First-principles data

At the harmonic transition-state theory on r²SCAN+rVV10//rev-vdW-DF2 level, the reaction ScCp2Cl* → ScCpCl* + (Cp)* on Al/Sc-terminated Al3Sc(111) precovered with 10.3 H per nm² (periodic surface cell of 2.03 square nanometres) (remark: the same calculation in rev-vdW-DF2 missed its lab check on clean surfaces' barriers; DFT didn't follow the whole path; may be too fast, as any rise to the separated fragments isn't counted) shows a log10(k1/s⁻¹), forward step, T = 200 °C of 0.9, a log10(k1/s⁻¹), forward step, T = 300 °C of 3.0 and a log10(k1/s⁻¹), forward step, T = 400 °C of 4.4.

At the r²SCAN+rVV10 level, the etch step (*O)3SiCl + HCl(g) + H2O(g) → (*O)2SiCl2 + *OH + H2O(g) (HCl breaking the Si-O back bond, with H2O as the proton's relay) on α-cristobalite SiO₂(101) with a surface chlorine density of 4.9 nm⁻² (lateral cell size: 1.63 nm²) shows a Si-Cl distance at the transition state (a bond that the reaction forms) of 2.08 Å, an O···H distance in the TS, shorter of the two bonds that form of 0.96 Å, an O-H bond length at the saddle point, longer of two new bonds of 1.00 Å, a scissile Cl–H bond length in the transition structure of 3.49 Å, a scissile O–H bond length in the transition structure of 1.62 Å and a scissile Si–O bond length in the transition structure of 2.31 Å.

At the LAK on r²SCAN geometries level, an O atom (bonded to 2 Ga and 1 Zn; 2.28 Å from the defect) at an O vacancy with one H 2.4 Å away (charge -1; as H on metal; the missing O was bonded to 2 Ga and 1 Zn; the metals nearest to the vacant site are Zn at 1.4 Å, Ga at 1.4 Å, Ga at 2.0 Å, Zn at 3.4 Å and Zn at 3.7 Å) in amorphous phase of InGaZnO₄ (3 K/ps quench) (remark: such values missed their lab check; a learned potential made the glass; it may ionize in a larger cell; metals trap two of the electrons, and in HSE06 such forms are almost never as stable as charge +1) shows a ¹⁷O quadrupole coupling C_Q (eQV_zz/h) of -6.12 MHz.

At the HISS level, Sb on In's site in zinc-blende InP (space group F-43m) (net spin 1 μB at charge +1 and 0 μB at charge 0) (remark: this method missed its lab check) shows a charge-state transition level (1+/0) referenced to the VBM of 1.40 eV and a charge-state transition level (1+/0) under the CBM of 0.33 eV.

At the r2SCAN level, an O atom (bonded to 3 In; 2.79 Å from the defect) at interstitial H (charge +1; as a hydroxyl; nearest metals In at 2.6 Å, In at 2.8 Å, In at 2.8 Å, Ga at 3.3 Å and In at 3.6 Å) in amorphous oxide of In and Ga in the atomic ratio 2:1 (remark: such values missed their lab check; a learned potential made the glass) shows a ¹⁷O quadrupole coupling C_Q (eQV_zz/h) of 4.66 MHz and an asymmetry parameter η of the electric field gradient tensor of 0.61.

At the transition-state theory on rev-vdW-DF2//r²SCAN+rVV10 level, the reaction SiH3* → SiH2* + H* (decomposition of an adsorbed fragment; the group's H moves to a surface C atom that is two bonds from its site) at two neighbouring top atoms (C-SiH3 and bare C) on otherwise H-terminated diamond(111) (computational cell spanning 0.88 nm^2) (remark: r2SCAN+rVV10 missed its lab check on barriers) shows a base-10 logarithm of the rate constant in s⁻¹ for crossing the activation barrier at 700 °C of 11.1, a base-10 logarithm of the rate constant in s⁻¹ for crossing the activation barrier at 900 °C of 11.4 and a base-10 logarithm of the rate constant in s⁻¹ for crossing the activation barrier at 1100 °C of 11.6.

At the TASK level, a V_O–N pair near the monoclinic HfO₂(001)/amorphous SiO₂ heterointerface (distance to interface 1 = 5.9 Å, in m-HfO₂) (remark: one site in one model; shallow levels aren't counted) shows a lowest-energy charge state with the Fermi level at the valence-band maximum of monoclinic HfO₂ of 3 e and a q_stable (EF at CBM of m-HfO₂) of -1 e.

At the LAK with a full core hole on r²SCAN geometries level, an O atom (of a hydroxyl; neighbours Ga at 1.86 Å (which has 4 O), Ga at 2.04 Å (5 O); H at 1.007 Å; 1.01 Å from the defect) at interstitial H (charge +1; as a hydroxyl; nearest metals Ga at 2.3 Å, Ga at 2.5 Å, Zn at 2.6 Å, Ga at 2.6 Å and Zn at 3.1 Å) in amorphous Ga-Zn oxide (Ga:Zn = 5:1) (1 eV broadening, energy scale calibrated to ZnO's measured peak) (remark: not checked against measurements; a learned potential made the glass) shows an O K-edge XANES peak height (absolute cross section, peak 1 of 3) of 1.04 Mb, a cross section at the 2nd of 3 maxima in the O K-edge NEXAFS of 1.35 Mb and a photoabsorption cross-section σ at the 3rd of 3 O K-edge peaks of 0.63 Mb.

According to HSE06 on r²SCAN geometries, a Zn atom (bonded to 4 O; 2.67 Å from the defect) at interstitial H (charge -1; as a hydroxyl; nearest metals Zn at 2.5 Å, Zn at 2.6 Å, Zn at 2.7 Å, Zn at 2.7 Å and In at 2.9 Å) in amorphous In-Zn oxide (In:Zn = 1:3) (remark: such values missed their lab check; a learned potential made the glass; it may ionize in a larger cell; metals trap two of the electrons, and in HSE06 such forms are almost never as stable as charge +1; includes a lasting rearrangement of the glass) has a ⁶⁷Zn quadrupole coupling C_Q (eQV_zz/h) of 11.5 MHz.

According to binary-encounter-Bethe (BEB) theory on G0W0 levels//ωB97X-D3(BJ), gaseous SiMeF3 (name: trifluoro(methyl)silane) (remark: this method missed its lab check) has a total electron ionization (EI) cross-section maximum of 8.38 Å².

At the HSE06 level, a substitutional Mg impurity at the Si site complexed with a substitutional P impurity at the Si site in β-trisilicon tetranitride (net charge +1, spin quantum number 1, approx. C1 local symmetry) shows a net spin magnetization summed over all Mg sites of 0.00 electrons, a net spin magnetization summed over all N sites of 2.00 electrons, a net spin magnetization summed over all P sites of 0.00 electrons and a net spin magnetization summed over all Si sites of 0.00 electrons.

At the RPBE level, diffusion of the pair of substitutional Al and a vacancy on Ti sites along the Σ11 (113)[1-10] symmetric tilt grain boundary in rock-salt TiN (remark: not checked against measurements; not relaxed in its magnetic state) shows a migration activation energy Ea,m parallel to [11̄0] of 2.48 eV, a minimum migration barrier over directions, relative to the bulk value of -1.00 eV and a migration barrier in the easiest direction minus the bulk's, plus the segregation energy of -1.80 eV.

According to rev-vdW-DF2 with HSE06 band edges, a substitutional Nb impurity at the Dy site in cubic dysprosium sesquioxide (8a site, 6-fold coordinated by O, average neighbour distance 2.28 Å, with elemental reservoirs) (remark: the guest's 4f shell is frozen; not checked against measurements) has a defect formation enthalpy with the Fermi energy at midgap of 1.59 eV and an equilibrium charge state for a mid-gap Fermi level of 2 e.

At the HISS level, a substitutional Al impurity at the Si site complexed with a substitutional Ge impurity at the Si site in 4H-carborundum (hexagonal–hexagonal Si site pair, spin magnetic moment per defect of 1 μB at charge 0 and 0 μB at charge -1) (remark: the pair isn't bound at some charges; this method missed its lab check) shows a charge-state transition level (0/1-) referenced to the VBM of 0.29 eV and a charge-state transition level (0/1-) under the CBM of 3.39 eV.

According to r²SCAN + harmonic transition-state theory, an N dangling bond (backed by two Si) near the interface of Si3N4 on the polar faces of Al0.25Ga0.75N (2.7 Å into the amorphous Si3N4 from interface 1, the metal face, (0001), of Al0.25Ga0.75N against Si3N4, total charge +1, reaction: among the atoms of N-H + H on an anion, a step that breaks Al-H, N-H and N-H and forms H-H and N-H) (remark: one path at one site in one model; a more direct path may be much lower; only H's modes are counted; no tunnelling; not checked against measurements) has a forward H/D kinetic isotope effect at 125 °C of 5.3, a forward H/D kinetic isotope effect at 400 °C of 2.5, a kr,H/kr,D at 125 °C of 3.9 and a kr,H/kr,D at 400 °C of 2.5.

At the HSE06 ΔSCF on r²SCAN geometries level, a substitutional P impurity at the N site complexed with Be in an interstitial position in GaN (gallium mononitride) (charge +2, atom: Ga with 3 N at 1.89 to 2.03 Å, 1 P at 2.20 Å and 1 Be at 2.59 Å, 2.2 Å from the defect) (remark: such values missed their lab check, which had only other elements) shows a ΔBE(Ga 2p) vs. defect-free bulk of 0.87 eV.

At the DD-PBE0 on HSE06 geometries level, a substitutional Mn impurity at the Si site in zinc-blende SiGe (an ordered alloy, charge -1, spin 2, about Cs symmetry, nucleus: Si with 4 Ge at 2.37 to 2.41 Å, 3.95 Å from the atom with the most spin, mean of 3 alike) (remark: may be spin-contaminated) shows a local spin population from Voronoi analysis of 0.014 electrons.

At the harmonic transition-state theory on r²SCAN+rVV10//rev-vdW-DF2 level, the reaction Ir(hfac)(CO)2* → Ir(hfac)(CO)* + CO* on Ir(111) precovered with 15.5 Zn per nm² (1.61 nm² cell, hfac: hexafluoroacetylacetonate) (remark: the same calculation in rev-vdW-DF2 missed its lab check on clean surfaces' barriers; may be too fast, as any rise to the separated fragments isn't counted) shows a log10(k1/s⁻¹), forward step, T = 200 °C of -0.3, a log10(k1/s⁻¹), forward step, T = 300 °C of 2.1, a log10(k1/s⁻¹), forward step, T = 400 °C of 3.7 and a log10 of the reactive uptake coefficient per gas-surface collision at T = 300 °C of -1.6.

At the r2SCAN level, an O atom (bonded to 4 In; 3.00 Å from the defect) at an O vacancy (charge 0; the missing O was bonded to 3 In and 1 Zn; nearest metals In at 1.2 Å, In at 2.2 Å, In at 2.4 Å, Zn at 2.6 Å and In at 3.6 Å) in amorphous oxide of In and Zn in the atomic ratio 2:1 (remark: such values missed their lab check; a learned potential made the glass; it may ionize in a larger cell) shows a ¹⁷O quadrupole coupling C_Q (eQV_zz/h) of -2.05 MHz and an asymmetry parameter η of the electric field gradient tensor of 0.40.

According to LDA on PBEsol geometries, Ti randomly substituted for Al in Al₃Ti (titanium trialuminide) (space group I4/mmm) (D0_22, concentration 6.2/100 of all sites, i.e. 8% of the Al sublattice, initialized ferromagnetically) (remark: relaxed without spin) has an electronic density of states at the Fermi energy, N(EF) of 0.59 states/(eV atom).

According to PBEsol, the band of the wag of AsH2 bonded to Si (mixed with the antisymmetric Si-C stretch of CH bonded to three Si; skeletal bend at CH bonded to three Si; one mode per cell) at the reacting site after the step AsH3(g) → AsH2* + H* (at the two atoms of one dimer (bare Si and bare C)) on clean Si(001)-(2×1) surface (slab model with a cell area of 2.4 nm²) (remark: not checked against measurements; the product may have lower forms; less sure, as it couples to atoms that were held; rough, from few k-points) has an integrated IR absorption intensity per cell, summed over both in-plane polarisations of 10 km/mol.

At the r²SCAN+rVV10 level, the etch step *RuCl2 + *Cl → RuCl3(g) (the Ru is an adatom, and takes Cl from the terrace) on RuAl(110) bearing 1.0 Cl per nm² on the terrace (in-plane supercell area: 1.00 nm2) (remark: not checked against measurements; r2SCAN+rVV10's magnetism here may be an artefact; the open-shell product is less sure) shows a ΔE_rxn including desorption of the products of 5.43 eV and a desorption energy of the gaseous product from its lowest adsorbed form found of 5.00 eV.

According to transition-state theory with Eckart tunneling on PW6B95-D3(BJ)//ωB97X-D3(BJ), the vapor-phase oxidative addition (OA) step Ir(CH₂CHCH₂)(CO)₂ + CH₃CH₂I → Ir(CH₂CHCH₂)(C₂H₅)I(CO)₂ (remark: the same calculation in ωB97M-V missed its lab check on rates; may be far slower at low pressure; backside and radical paths weren't searched) has a decadic logarithm of the reaction rate constant in cm³ per molecule per second at 100 °C in the high-pressure limit of -34.4, a decadic logarithm of the reaction rate constant in cm³ per molecule per second at 200 °C in the high-pressure limit of -30.3, a decadic logarithm of the reaction rate constant in cm³ per molecule per second at 300 °C in the high-pressure limit of -27.7 and a decadic logarithm of the reaction rate constant in cm³ per molecule per second at 400 °C in the high-pressure limit of -25.8.

At the r²SCAN on HSE06 geometries level, As on Ga's site next to O on As's site in zinc-blende GaAs (space group F-43m) (charge 0, spin 1/2, about C3v symmetry, nucleus: Ga with 4 As at 2.45 to 2.49 Å, 6.82 Å from the atom with the most spin, mean of 6 alike) (remark: this charge is never the stable one; the cell is far too small for this state) shows a local spin population from Voronoi analysis of 0.014 electrons.